First-principles data

HISS gives tetragonal Ni2CoFe (space group P4/mmm) ((001) plane strained biaxially by +2%) (remark: doubtful: it relaxed to a cell whose proportions differ from the given one's by over 8%) a calculated band gap of 0.00 eV.
DFT (LDA) gives Sr3CaHg2Ge2 (space group P-4m2) a calculated band gap of 0.00 eV.
DFT (LDA) predicts that orthorhombic Cd6MgO7 (space group Imm2) has a calculated band gap of 0.00 eV.
r²SCAN+rVV10 gives orthorhombic In2GaAlZn4Ba2 (space group Amm2) a calculated band gap of 0.00 eV.
DFT-HSE06 gives tetragonal Rh3Ti2Mg (space group P4/mmm) a calculated band gap of 0.00 eV.
DFT-HSE06 gives triclinic InLiRb2Br2Cl4 (space group P-1) a calculated band gap of 4.43 eV.
DFT-HSE06 gives Ta3Sn (space group Cmmm) a calculated band gap of 0.00 eV. In the lab, Ta3Sn (A15, Pm-3n) shows a band gap of 0 eV (a metal, no gap).
DFT-HSE06 predicts that orthorhombic Pb3Mn4Ba2Ge (space group Amm2) (remark: not the ground state) has a calculated band gap of 0.00 eV.
DFT-HSE06 gives CsY2TlSe4 (space group P-6m2) a calculated band gap of 2.33 eV.
TM gives orthorhombic PtMn5 (space group Cmmm) a calculated band gap of 0.00 eV.
WC predicts that hexagonal Cu5Ag (space group P-62m) has a calculated band gap of 0.00 eV.
HISS gives cubic AlP a calculated band gap of 2.63 eV. Experiment gives it a band gap of 2.49 eV (300 K, indirect).
r²SCAN+D3(BJ)-ATM predicts that tetragonal Cs2O8IBr (space group I-4m2) ((001) plane strained biaxially by +1%) has a calculated band gap of 3.34 eV.
HISS gives Cs2KRbAu4Se4 (space group Imm2) (+2% uniaxial strain along [100], other dimensions held) a calculated band gap of 2.88 eV.
DFT-HSE06 gives tetragonal AlIn2AsSb2 (space group I-4m2) ((001) plane strained biaxially by +1.5%) a calculated band gap of 0.61 eV.
mBEEF predicts that monoclinic Al2NaS3I (space group Cm) (-2.25% biaxial strain parallel to (001), zero out-of-plane strain) (remark: doubtful: the cell may not be fully relaxed) has a calculated band gap of 3.24 eV.